{"compound": "B20 PdGa", "method": "r2SCAN", "flat-surface solar absorptance [%]": 42, "Q_LSP (−ε′/ε″) at 633 nm": 0.00, "reflectance R at λ = 633 nm [%]": 56, "T_vis (daylight, 10 nm thick film) [%]": 17, "reflectance contrast between polarisations at 633 nm [points]": 0, "second-highest principal plasma energy divided by the highest": 1}
{"compound": "Li2Si3B2O10", "space_group": "I-42d, tetragonal", "method": "r2SCAN", "density [g/cm^3]": 2.73, "energy relative to competing phases [meV atom⁻¹]": 71, "atomisation energy per atom [eV per atom]": 6.15}
{"compound": "LaScS3", "space_group": "Pnma, orthorhombic", "method": "r2SCAN", "electronic contribution to the dielectric constant": 7.23}
{"compound": "NiSi5P4", "space_group": "I-4, tetragonal", "method": "r2SCAN+rVV10", "density [g/cm^3]": 3.02, "energy relative to competing phases [meV atom⁻¹]": 10, "atomisation energy per atom [eV per atom]": 4.55}
{"compound": "TlAgS", "space_group": "Pnma", "method": "HSE06", "calculated smallest direct band-gap energy E_g,dir [eV]": 1.11, "density [g/cm^3]": 7.54, "energy relative to competing phases [meV atom⁻¹]": 13}
{"compound": "TlI5", "space_group": "P-1, triclinic", "method": "r2SCAN+rVV10", "remark": "without LO-TO splitting", "top zone-centre optical mode [1/cm]": 171}
{"compound": "SrBeGe", "space_group": "P63/mmc, hexagonal", "method": "r2SCAN", "density [g/cm^3]": 4.25, "atomisation energy per atom [eV per atom]": 3.61, "total DOS at the Fermi energy [per eV per atom]": 0.203}
{"compound": "SrPbSn", "space_group": "P-3m1, trigonal", "method": "r2SCAN+rVV10", "density [g/cm^3]": 6.84, "energy relative to competing phases [meV atom⁻¹]": 44, "atomisation energy per atom [eV per atom]": 3.39, "total DOS at the Fermi energy [per eV per atom]": 0.07}
{"compound": "Sc2Se3 (scandium(III) selenide)", "space_group": "R-3, rhombohedral", "method": "r2SCAN", "volume per atom [Å3/atom]": 24.7}
{"compound": "AgAuS", "space_group": "C2/m, monoclinic", "method": "HSE06", "calculated smallest direct band-gap energy E_g,dir [eV]": 1.68, "calculated band-gap energy (incl. SOC) [eV]": 1.61}
{"compound": "In2TiO5 (indium titanate)", "space_group": "Pnma, orthorhombic", "method": "r2SCAN", "remark": "without LO-TO splitting", "top zone-centre optical mode [1/cm]": 812}
{"compound": "KI3Cl2", "space_group": "P21/m, monoclinic", "method": "r2SCAN with spin-orbit coupling", "r2SCAN spin splitting at the valence band maximum [meV]": 0.000, "Rashba parameter at the VBM (r2SCAN) [eV Å]": 0.00, "CBM spin splitting (r2SCAN) [meV]": 0.000, "Rashba parameter at the conduction band minimum (r2SCAN) [eV Å]": 0.00, "r2SCAN VBM valley splitting [meV]": 0.000}